a-TiO2–La2O3–SiO2–HfO2 (49.4 mol% TiO2, 12.4 mol% La2O3, 22.5 mol% SiO2, 15.7 mol% HfO2) by r2SCAN with HSE06's shift (remark: a learned potential made the glass) -> theoretical Tauc gap 4.50 eV, optical constant n at 633 nm 2.045
a-Hf0.59Sc0.41O1.54N0.17 by r2SCAN with HSE06's shift (remark: a learned potential made the glass) -> theoretical Tauc gap 4.34 eV, optical constant n at 633 nm 2.202
a-Se47Ge28As25 by r2SCAN with HSE06's shift (remark: a learned potential made the glass; this method failed a lab check: Tauc gap, between like materials) -> theoretical Tauc gap 1.23 eV
a-ZrO2–Al2O3 (70.1 mol% ZrO2, 29.9 mol% Al2O3) by r2SCAN with HSE06's shift (remark: a learned potential made the glass) -> theoretical Tauc gap 5.34 eV, optical constant n at 633 nm 1.987